Simulation summary

r2SCAN predicts that HfSb2 in I4/mcm, no. 140 has a density ρ of 9.78 g/cm³, a signed distance to the hull of all other phases (positive above) of 12 meV atom⁻¹, an atomisation energy per atom of 4.28 eV/atom and an electronic DOS g(EF) of 0.15 per eV per atom.
self-consistent phonons (a learned potential corrected by r2SCAN, on DFT's structure as the potential relaxed it when warm) gives antifluorite Mg2Sn in Fm-3m (temperature: 600) a static frequency of the softest supercell mode at 600 K from SCPH with an r2SCAN-corrected MLIP of 46 cm-1, a SCPH static frequency of the lowest cell-doubling phonon at 600 K with an r2SCAN-corrected MLIP of 56 cm-1, a static frequency of the lowest-lying zone-centre optic mode at 600 K by SCPH with an interatomic potential corrected to the r2SCAN level of 175 cm-1, a static frequency of the lowest zone-center optical phonon, if polar, at 600 K (SCPH, r2SCAN-corrected potential) of 175 cm-1, a vibrational anharmonicity σ at 600 K calculated by SCPH with an r2SCAN-corrected machine-learning force field of 0.32 and a F_vib(600 K, SCPH, r2SCAN-corrected MLIP) of -154.9 meV atom⁻¹.
PBEsol predicts that ThAl3 in P63/mmc, no. 194 has a constant-volume pressure rise per kelvin at 300 K from DFT-PBEsol of 2.63 MPa/K.
PBEsol predicts that Sc2TcAl in P4/mmm, no. 123 has a density ρ of 5.03 g/cm³ and an electronic DOS g(EF) of 0.89 per eV per atom.
r2SCAN+rVV10 predicts that Ba2MnCd3As4 in P21/m has a density ρ of 6.04 g/cm³, a signed distance to the hull of all other phases (positive above) of 25 meV atom⁻¹ and an atomisation energy per atom of 3.24 eV/atom.
r2SCAN predicts that Lu2IrH2 in I4/mmm, no. 139 has a density ρ of 13.25 g/cm³, a signed distance to the hull of all other phases (positive above) of 4 meV atom⁻¹, an atomisation energy per atom of 4.95 eV/atom and an electronic DOS g(EF) of 0.20 per eV per atom.
r2SCAN gives orthorhombic NiGe in Pnma an E_form of -0.3 eV/atom.
r2SCAN, averaged at 300 K gives KSbS2 in C2/c, no. 15 a mean hole effective mass mh* of 1.125 m_0.
r2SCAN predicts that Ta2Ni3Ge in P63/mmc, no. 194 has an atomic volume of 13 Å³ per atom.
r2SCAN+rVV10 gives KCuP3 in Fmmm, no. 69 an atomic volume of 26 Å³ per atom.
r2SCAN+rVV10 gives K2SbTe3 in P4/nmm, no. 129 an atomic volume of 37 Å³ per atom.
r2SCAN+rVV10 predicts that HfHCl in R-3m has an E_form of -1.1 eV/atom.